HSE06 run on zinc-blende BP (F-43m), interstitial Ta finished: distance from the Ta atom to its nearest neighbour, B (charge +2) = 2.06 Å, distance from the Ta atom to its nearest neighbour, B (charge +1) = 2.08 Å, distance from the Ta atom to its nearest neighbour, B (charge 0) = 2.07 Å, distance from the Ta atom to its nearest neighbour, B (charge -1) = 2.10 Å